First-principles data

[Cu(C₅H₇O₂)₂(H₂O)₂] dissolved in water, octahedral, doublet, ligand bound by 4 carbonyl O; ligand, in any protonation state: acetylacetonate
functional: ωB97M-V/SMD//B3LYP-D4 with no outer waters
Wiberg index for Cu bonding to the carbonyl O of the ligand: 0.21
Cu–OH2 Wiberg bond index: 0.05